DFT results

1. single O vacancy near where noncrystalline Al2O3 meets the (001) face of SnO, a-Al2O3 side, 6.1 Å from interface 2, site with 3 Al nearest neighbors: HISS (remark: one site in one model; not converged with the cell's size; a lower structure may be missing; the same calculation in HSE06 missed its lab check) effective correlation energy U (charge +1) -1.22 eV
2. self-trapped holes (a peroxide at charge +2) in amorphous In-Ga-Zn oxide (In:Ga:Zn = 2:1:2), localized within a few Å of a VBM O site, initially bonded to Zn (1.91 Å), Zn (1.95 Å), In (2.04 Å) and Zn (2.22 Å): HSE06 (relaxed in HSE06) (remark: a learned potential made the glass; not checked against measurements, and a related check on crystals missed; one site in one model) effective correlation energy U -0.44 eV
3. interstitial-type H defect near the boundary of non-crystalline ZrO2 on non-crystalline Al2O3, z = 1.6 Å into a-ZrO2 (z = 0 at interface 2), nearest bonded atoms 1 O at q = +1 and 2 Zr at q = -1: r2SCAN (remark: one site in one model; the H stays a proton, with its electrons on the stack's own atoms; its depth differs with its charge; the same calculation in HSE06 missed its lab check) effective correlation energy U (charge 0) -2.53 eV
4. regular Si atom (as a self-trapping site) near the interface of SiO2 on Si3N4, a-Si3N4 side, 5.4 Å from interface 1, site with 4 N nearest neighbors: TASK (remark: one site in one model; the carrier is trapped on other atoms nearby; not converged with the cell's size; the same calculation in HSE06 missed its lab check) effective correlation energy U (charge -1) 0.85 eV
5. vacant oxygen site near the boundary between the Al2O3 overlayer and arsenic-terminated GaAs(001), a-Al2O3 region, 2.2 Å from interface 1 (top face of As-terminated GaAs(001) facing Al2O3), 4-fold coordinated to Al: HSE06 (remark: one site in one model; a nearby site is lower; a lower state of another sort isn't counted; includes a wider rearrangement of the stack; not converged with the cell's size; a lower structure may be missing; this method missed its lab check) effective correlation energy U (charge +1) -0.01 eV
6. near-interface Ga vacancy, HfO2 on (0001) GaN, 3.5 Å deep in GaN from interface 1, the Ga-polar (0001) face of GaN in contact with HfO2, 4-fold N coordinated: HISS (remark: one site in one model; a broken-symmetry spin state; the same calculation in HSE06 missed its lab check) effective correlation energy U (charge -1) 0.51 eV
7. Ge vacancy near the SiO2/strained Si0.75Ge0.25(110) interface (in-plane lattice parameter of Si), 4.8 Å from interface 1 on the Si0.75Ge0.25 side, at a site with 1 Ge and 3 Si nearest neighbours: r2SCAN (remark: one site in one model; a nearby site is lower; a lower state of another sort isn't counted; the same calculation in HSE06 missed its lab check) effective correlation energy U (charge +1) 0.06 eV
8. interstitial-type N defect near the boundary of non-crystalline HfO2 on non-crystalline InGaZn4O7, 0.6 Å into the amorphous HfO2 from interface 2, bonded to 3 O at charge +5, bonded to 1 Hf + 1 In + 1 O + 1 Zn at charge -1: r2SCAN (remark: one site in one model; includes a wider rearrangement of the stack; not converged with the cell's size; its depth differs with its charge; the same calculation in HSE06 missed its lab check) effective correlation energy U (charge +4) 0.13 eV, effective correlation energy U (charge +3) 0.51 eV, effective correlation energy U (charge +2) 0.41 eV
9. C vacancy near the interface of nitrided SiO2 on the polar faces of 4H-SiC, 1.3 Å into the 4H-SiC from interface 1, the Si face, (0001), of 4H-SiC against nitrided SiO2, at a site bonded to 4 Si: r2SCAN (remark: one site in one model; the same calculation in HSE06 missed its lab check) effective correlation energy U (charge -1) 0.31 eV
10. O_i near the SiO2/Si(001) interface in model 3, 0.1 Å on the Si side of interface 1, coordinated by 2 Si at charge 0 and by 2 Si at charge -2: TASK (remark: one site in one model; its rebonding leaves an atom further out short of a bond; the same calculation in HSE06 missed its lab check) effective correlation energy U (charge -1) -2.86 eV
11. Si vacancy near the SiO2/relaxed Si0.5Ge0.5(001) interface, 0.8 Å into the Si0.5Ge0.5 from interface 2, at a site bonded to 1 Ge + 2 O + 1 Si: TASK (remark: one site in one model; the defect moves or rebonds away from this site; includes a wider rearrangement of the stack; the same calculation in HSE06 missed its lab check) effective correlation energy U (charge 0) 0.37 eV
12. Si monovacancy near the interface between HfO2 and Si(001), 3.0 Å into the Si from interface 2, the lower (001) face of Si against HfO2, at a site bonded to 4 Si: HSE06 (remark: one site in one model; a broken-symmetry spin state; this method missed its lab check) effective correlation energy U (charge -1) 0.52 eV
13. a Ga vacancy near the interface of Si3N4 on the polar faces of Al0.25Ga0.75N, 3.9 Å into the Al0.25Ga0.75N from interface 2, the N face, (000-1), of Al0.25Ga0.75N against Si3N4, at a site bonded to 4 N: TASK (remark: one site in one model; a nearby site is lower; a lower state of another sort isn't counted; the same calculation in HSE06 missed its lab check) effective correlation energy U (charge 0) 0.61 eV
14. interstitial O in amorphous Ga-Zn oxide (Ga:Zn = 1:2), at a site where it rests at charge 0 as a peroxide ion, with O bonded to Zn at 1.97 Å, Zn at 2.04 Å, Zn at 2.20 Å, and O bonded to Zn at 2.01 Å, Ga at 2.20 Å, Zn at 2.50 Å: DD-PBE0 (remark: a learned potential made the glass; not checked against measurements, and a related check on crystals missed; a single hole may be bound too weakly; one site in one model) effective correlation energy U -0.95 eV
15. near-interface Ga vacancy, SiO2 on (1-100) GaN, interface 2, 3.4 Å into GaN, 4×N coordination: TASK (remark: one site in one model; a broken-symmetry spin state; the same calculation in HSE06 missed its lab check) effective correlation energy U (charge 0) 0.91 eV
16. interstitial-type Ag defect near the boundary of non-crystalline Al2O3 on non-crystalline InGa3Zn2O8, 1.5 Å into amorphous InGa3Zn2O8 from interface 2, bonded to 4 O at charge +3 and to 3 O + 1 Zn at charge +1: HSE06 (remark: one site in one model; includes a wider rearrangement of the stack; the defect moves or rebonds away from this site; not converged with the cell's size) effective correlation energy U (charge +2) 0.01 eV